Computed values

Within DFT (r2SCAN), CeNpN3 (No. 62) is found to have an occupation n_5d per Ce atom of 1.4, a cerium 5d band centre (filled states only, Fermi level at zero) of -3.53 eV, an occupation n_4f per Ce atom of 1.1, a cerium 4f band centre (filled states only, Fermi level at zero) of -0.64 eV, an occupation n_6d per Np atom of 1.8 and a neptunium 6d band centre (filled states only, Fermi level at zero) of -4.14 eV. C4H6CdClN2O4P (No. 2) was studied in r²SCAN+rVV10, where its occupation n_3p per Cl atom equals 5.7 and its mean energy of the filled chlorine 3p states measured from the valence band edge equals -1.06 eV. Na6MgBr6Cl2 (No. 225) was studied in r²SCAN+rVV10, where its occupation n_4p per Br atom equals 5.7, its mean energy of the filled bromine 4p states measured from the valence band edge equals -0.92 eV, its occupation n_3p per Cl atom equals 5.8 and its mean energy of the filled chlorine 3p states measured from the valence band edge equals -1.03 eV. Ga(NH3)2Cl3 (No. 12) was studied in r²SCAN+rVV10, where its occupation n_1s per H atom equals 0.4, its mean energy of the filled hydrogen 1s states measured from the valence band edge equals -6.63 eV, its occupation n_3p per Cl atom equals 5.5 and its mean energy of the filled chlorine 3p states measured from the valence band edge equals -1.22 eV. Y2CoAgC (P4/mmm) was studied in DFT (r2SCAN), where its occupation n_4d per Y atom equals 2.1, its yttrium 4d band centre (filled states only, Fermi level at zero) equals -2.38 eV, its occupation n_3d per Co atom equals 7.7, its cobalt 3d band centre (filled states only, Fermi level at zero) equals -2.34 eV, its occupation n_4d per Ag atom equals 9.7 and its silver 4d band centre (filled states only, Fermi level at zero) equals -5.34 eV. Within r²SCAN+U, Ni3Cr2Sb(PO4)6 (No. 146) is found to have an occupation n_3d per Ni atom of 8.1, a nickel 3d band centre (filled states only, Fermi level at zero) of -2.43 eV, an occupation n_3d per Cr atom of 4.0, a chromium 3d band centre (filled states only, Fermi level at zero) of -2.96 eV, an occupation n_5s per Sb atom of 0.7 and an antimony 5s band centre (filled states only, Fermi level at zero) of -10.75 eV. LaCuAsO (P4/nmm) was studied in DFT (r2SCAN), where its occupation n_4s per As atom equals 1.7, its arsenic 4s band centre (filled states only, Fermi level at zero) equals -11.03 eV, its occupation n_4p per As atom equals 4.0, its arsenic 4p band centre (filled states only, Fermi level at zero) equals -2.88 eV, its occupation n_2p per O atom equals 4.7 and its oxygen 2p band centre (filled states only, Fermi level at zero) equals -3.59 eV. Sr3AlN3 (P21/c) was studied in DFT (r2SCAN), where its occupation n_3p per Al atom equals 1.0, its mean energy of the filled aluminum 3p states measured from the valence band edge equals -2.33 eV, its occupation n_2p per N atom equals 4.7 and its mean energy of the filled nitrogen 2p states measured from the valence band edge equals -1.29 eV. LaNi2ZnAl4 (No. 71) was studied in DFT (r2SCAN), where its occupation n_5d per La atom equals 2.3, its lanthanum 5d band centre (filled states only, Fermi level at zero) equals -2.28 eV, its occupation n_4f per La atom equals 0.2, its lanthanum 4f band centre (filled states only, Fermi level at zero) equals -1.50 eV, its occupation n_3d per Ni atom equals 8.9 and its nickel 3d band centre (filled states only, Fermi level at zero) equals -2.16 eV. Within r²SCAN+rVV10, Ca3La5Se8 (No. 166) is found to have an occupation n_5d per La atom of 2.2, an occupation n_4f per La atom of 0.2, a lanthanum 4f band centre (filled states only, Fermi level at zero) of -2.66 eV, an occupation n_4p per Se atom of 4.8 and a selenium 4p band centre (filled states only, Fermi level at zero) of -4.34 eV. Ca2FeTeO6 (No. 2) was studied in r²SCAN+U, where its occupation n_2p per O atom equals 5.2 and its mean energy of the filled oxygen 2p states measured from the valence band edge equals -3.83 eV. Rb4AuH3 (Pmmm) was studied in r²SCAN+rVV10, where its occupation n_4p per Rb atom equals 6.0, its mean energy of the filled rubidium 4p states measured from the valence band edge equals -10.66 eV, its occupation n_5d per Au atom equals 10, its mean energy of the filled gold 5d states measured from the valence band edge equals -2.25 eV, its occupation n_1s per H atom equals 1.6 and its mean energy of the filled hydrogen 1s states measured from the valence band edge equals -0.48 eV.